Simulation summary

- alpha-Al₂O₃, vacancy-N pair (V_{O}–N_{O}), defect charge 0, C1 point symmetry: r²SCAN mean distance from N to 4 Al neighbours (for the defect's N) 1.863 Å, net spin moment 1 μB